compound  space group  case  method  remark  result
monoclinic HfO₂  -  Ir atom occupying a Hf lattice site, global-minimum configuration found for each charge state  DD-r2SCAN  the spin is unsure; not checked against measurements  Ω_rel for q = +1 with EF at the valence-band maximum -6.0 Å³; relaxation volume in charge state +1 with the Fermi level at the conduction band minimum -4.7 Å³; dΔE_f/dε for (001) in-plane biaxial strain (positive in tension), q = +1, εF = 0 at the VBM 96 meV/%; ∂E_form/∂ε for [100] uniaxial loading with free lateral relaxation, tensile strain positive, charge +1, Fermi energy at the VBM 51 meV/%
4H-SiC  P63mc  interstitial C, in its lowest form at each charge  DFT (r2SCAN)  not checked against measurements  Ω_rel for q = +1 with EF at the valence-band maximum 12.0 Å³; relaxation volume in charge state +1 with the Fermi level at the conduction band minimum 12.4 Å³; dΔE_f/dε for (001) in-plane biaxial strain (positive in tension), q = +1, εF = 0 at the VBM -357 meV/%; rate of change of the formation energy with uniaxial-stress tensile strain along [100], q = +1, Fermi energy at the valence band edge, lowest value over orientations -217 meV/%; max. dE_f/dε over orientations (uniaxial stress ∥ [100], tensile ε > 0, q = +1, EF = E_VBM) -76 meV/%